Computed values

* Zr2Fe3Si (P63/mmc): DFT-PBE cell length a 4.982 Å, c lattice constant 8.041 Å
* WMoN2 (#187), ordered P-6m2 structure with 25% unlike-atom pairs: DFT-r2SCAN cell length a 2.860 Å, c lattice constant 17.29 Å, volumetric mass density 12.52 g cm⁻³, average nearest-neighbor distance 2.174 Å